r2SCAN+rVV10 predicts that zb-AlN:Gd with Gd on 8.33% of cation sites (relaxed lattice parameters and positions (zero stress), one Al44Gd4N48 SQS, no configurational averaging) has a mean Bader charge of Al of 2.49 e, a mean Bader charge of Gd of 1.84 e and a mean Bader charge of N of -2.43 e. r2SCAN+rVV10 gives tetragonal (P42/nmc) HfO2 with Al on 12.5% of the cation sites and compensating vacancies on 3.12% of the O sites, with the dopants clustered on neighbouring sites (Hf28Al4O62 supercell, zero stress) (remark: the tetragonal cell is distorted, and is tetragonal only on average) a mean Bader charge of Al of 2.58 e, a mean Bader charge of Hf of 2.73 e and a mean Bader charge of O of -1.40 e. r2SCAN+rVV10 gives zinc blende AlN with Mg on 8.33% of the cation sites and Ta on 4.17% of the cation sites (stress-free, one quasi-random Al42Mg4Ta2N48 cell) a mean Bader charge of Al of 2.49 e, a mean Bader charge of Ta of 2.49 e, a mean Bader charge of Mg of 1.69 e and a mean Bader charge of N of -2.42 e. r2SCAN+rVV10 gives wurtzite AlN alloyed with Mg and Zr at 12.5% and 12.5% of the cation sites, respectively (relaxed lattice parameters and positions (zero stress), one Al36Mg6Zr6N48 SQS, no configurational averaging) a mean Bader charge of Al of 2.49 e, a mean Bader charge of Zr of 2.29 e, a mean Bader charge of Mg of 1.70 e and a mean Bader charge of N of -2.37 e. r2SCAN+rVV10 gives La-substituted wurtzite Al0.75Sc0.25N (8.33% cation-site substitution) ((0001)-oriented film at -2% biaxial strain, single Al32Sc12La4N48 special quasirandom structure) a mean Bader charge of Al of 2.49 e, a mean Bader charge of La of 1.78 e, a mean Bader charge of Sc of 1.87 e and a mean Bader charge of N of -2.28 e. r2SCAN+rVV10 gives Al- and Ta-codoped o-ZrO2 (Pca2₁), Al at 6.25% and Ta at 6.25% of the cation sublattice (relaxed lattice parameters and positions (zero stress), one Zr28Al2Ta2O64 SQS, no configurational averaging) a mean Bader charge of Al of 2.60 e, a mean Bader charge of Zr of 2.69 e, a mean Bader charge of Ta of 3.03 e and a mean Bader charge of O of -1.35 e. r2SCAN+rVV10 gives monoclinic (P21/c) Hf0.5Zr0.5O2 with Al on 6.25% of the cation sites and compensating vacancies on 1.56% of the O sites (clamped to the polar phase's (111) plane at +2% biaxial strain, in its own lowest orientation, one quasi-random Hf15Zr15Al2O63 cell) a mean Bader charge of Al of 2.59 e, a mean Bader charge of Hf of 2.71 e, a mean Bader charge of Zr of 2.68 e and a mean Bader charge of O of -1.37 e. r2SCAN+rVV10 predicts that zb-Al0.67Sc0.33N:B with B on 8.33% of cation sites (relaxed lattice parameters and positions (zero stress), one Al28Sc16B4N48 SQS, no configurational averaging) has a mean Bader charge of Al of 2.48 e, a mean Bader charge of Sc of 1.86 e, a mean Bader charge of B of 2.22 e and a mean Bader charge of N of -2.25 e. r2SCAN+rVV10 predicts that wurtzite Al0.67Sc0.33N with La on 16.7% of the cation sites ((0001) film at -1% biaxial strain, one quasi-random Al24Sc16La8N48 cell) has a mean Bader charge of Al of 2.48 e, a mean Bader charge of Sc of 1.87 e, a mean Bader charge of La of 1.80 e and a mean Bader charge of N of -2.16 e. r2SCAN+rVV10 gives Al0.67Sc0.33N:Ca,Si (4.17 and 4.17 cat%, respectively), layered hexagonal structure with the layers fixed flat (relaxed lattice parameters and positions (zero stress), one Al28Sc16Si2Ca2N48 SQS, no configurational averaging) a mean Bader charge of Al of 2.51 e, a mean Bader charge of Sc of 1.88 e, a mean Bader charge of Si of 3.09 e, a mean Bader charge of Ca of 1.39 e and a mean Bader charge of N of -2.27 e. r2SCAN+rVV10 predicts that tetragonal Hf0.5Zr0.5O2 in P42/nmc with Al at 12.5% and Ti at 6.25% of the cation sites and O vacancies at 3.12% of the O sites for charge neutrality (relaxed lattice parameters and positions (zero stress), one Hf13Zr13Al4Ti2O62 SQS, no configurational averaging) has a mean Bader charge of Al of 2.59 e, a mean Bader charge of Hf of 2.73 e, a mean Bader charge of Zr of 2.68 e, a mean Bader charge of Ti of 2.32 e and a mean Bader charge of O of -1.38 e. r2SCAN+rVV10 predicts that tetragonal ZrO2 in P42/nmc with Al at 3.12% and Gd at 3.12% of the cation sites and O vacancies at 1.56% of the O sites for charge neutrality (relaxed lattice parameters and positions (zero stress), one Zr30AlGdO63 SQS, no configurational averaging) has a mean Bader charge of Al of 2.59 e, a mean Bader charge of Zr of 2.69 e, a mean Bader charge of Gd of 2.22 e and a mean Bader charge of O of -1.36 e. r2SCAN+rVV10 predicts that Al0.83Sc0.17N (wurtzite, compensated vacancies, cation sites 4.17% vacant, N sites 4.17% vacant) (relaxed lattice parameters and positions (zero stress), one Al38Sc8N46 SQS, no configurational averaging) has a mean Bader charge of Al of 2.49 e, a mean Bader charge of Sc of 1.88 e and a mean Bader charge of N of -2.39 e. r2SCAN+rVV10 predicts that wurtzite AlN alloyed with B and Y at 8.33% and 8.33% of the cation sites, respectively (relaxed lattice parameters and positions (zero stress), one Al40B4Y4N48 SQS, no configurational averaging) has a mean Bader charge of Al of 2.49 e, a mean Bader charge of B of 2.20 e, a mean Bader charge of Y of 1.96 e and a mean Bader charge of N of -2.43 e. r2SCAN+rVV10 gives La-alloyed layered hexagonal AlN (buckling fixed at zero) with an overall La cation fraction of 8.33% and doped and undoped layers alternating along the c axis (Al44La4N48 supercell, zero stress) a mean Bader charge of Al of 2.51 e, a mean Bader charge of La of 1.78 e and a mean Bader charge of N of -2.45 e. r2SCAN+rVV10 gives rock salt Al0.83Sc0.17N with In on 12.5% of the cation sites (stress-free, one quasi-random Al34Sc8In6N48 cell) a mean Bader charge of Al of 2.52 e, a mean Bader charge of Sc of 1.90 e, a mean Bader charge of In of 1.70 e and a mean Bader charge of N of -2.32 e. r2SCAN+rVV10 predicts that Sc-substituted wurtzite AlN (16.7% cation-site substitution) ((0001)-oriented film at +1% biaxial strain, single Al40Sc8N48 special quasirandom structure) has a mean Bader charge of Al of 2.50 e, a mean Bader charge of Sc of 1.89 e and a mean Bader charge of N of -2.40 e. r2SCAN+rVV10 gives Lu-substituted wurtzite AlN (33.3% cation-site substitution) (relaxed lattice parameters and positions (zero stress), one Al32Lu16N48 SQS, no configurational averaging) a mean Bader charge of Al of 2.49 e, a mean Bader charge of Lu of 1.92 e and a mean Bader charge of N of -2.30 e. r2SCAN+rVV10 predicts that w-AlN with 6.25% Si and 2.08% compensating vacancies on the cation sublattice ((0001)-oriented film at +3% biaxial strain, single Al44Si3N48 special quasirandom structure) has a mean Bader charge of Al of 2.50 e, a mean Bader charge of Si of 3.13 e and a mean Bader charge of N of -2.48 e. r2SCAN+rVV10 predicts that Yb-substituted wurtzite AlN (8.33% cation-site substitution) (relaxed lattice parameters and positions (zero stress), one Al44Yb4N48 SQS, no configurational averaging) has a mean Bader charge of Al of 2.50 e, a mean Bader charge of Yb of 1.92 e and a mean Bader charge of N of -2.45 e. r2SCAN+rVV10 gives Al-doped m-HfO2 (P21/c), 6.25 cat% Al, with 1.56% compensating O vacancies (film constrained in plane to the (001) net of the polar phase, biaxially strained by -3%, own lowest-energy orientation, alloy modeled by one Hf30Al2O63 SQS) a mean Bader charge of Al of 2.59 e, a mean Bader charge of Hf of 2.71 e and a mean Bader charge of O of -1.37 e. r2SCAN+rVV10 gives wurtzite AlN with Mg on 25% of the cation sites and Ge on 25% of the cation sites (stress-free, one quasi-random Al24Mg12Ge12N48 cell) a mean Bader charge of Al of 2.50 e, a mean Bader charge of Mg of 1.70 e, a mean Bader charge of Ge of 2.05 e and a mean Bader charge of N of -2.19 e. r2SCAN+rVV10 gives wurtzite AlN alloyed with Li and Hf at 4.17% and 8.33% of the cation sites, respectively (relaxed lattice parameters and positions (zero stress), one Al42Hf4Li2N48 SQS, no configurational averaging) a mean Bader charge of Al of 2.50 e, a mean Bader charge of Hf of 2.33 e, a mean Bader charge of Li of 0.87 e and a mean Bader charge of N of -2.42 e. r2SCAN+rVV10 gives wurtzite AlN alloyed with Mg and Mo at 6.25% and 2.08% of the cation sites, respectively (relaxed lattice parameters and positions (zero stress), one Al44Mg3MoN48 SQS, no configurational averaging) a mean Bader charge of Al of 2.50 e, a mean Bader charge of Mg of 1.69 e, a mean Bader charge of Mo of 2.28 e and a mean Bader charge of N of -2.44 e.